Computed values

| compound | symmetry | method | remark | enthalpy of formation [eV/atom] |
|---|---|---|---|---|
| Mg$_{2}$Ti$_{4}$CN | No. 164 | DFT (PBEsol) | - | -0.77 |
| ScBiS$_{3}$ | No. 161 | rVV10 | doubtful: it includes the strain energy of another functional's geometry | -1.26 |
| RbNiSbF6 | P3 | r2SCAN meta-GGA | - | -2.49 |
| Ga$_{5}$NAs$_{4}$ | No. 160 | PET-OMAD-S (machine-learned potential) | - | -0.18 |
| Sr$_{2}$Ru$_{4}$Ge$_{2}$AsP | No. 38 | AM05 | doubtful: it includes the strain energy of another functional's geometry | -0.64 |
| In2Ga3N3Sb2 | R3m | HSE06 hybrid DFT | - | -0.02 |
| ZnPdP | No. 216 | HSE06 hybrid DFT | - | -0.30 |
| Sr2Mg3O5 | Immm | DFT (PBEsol) | - | -2.63 |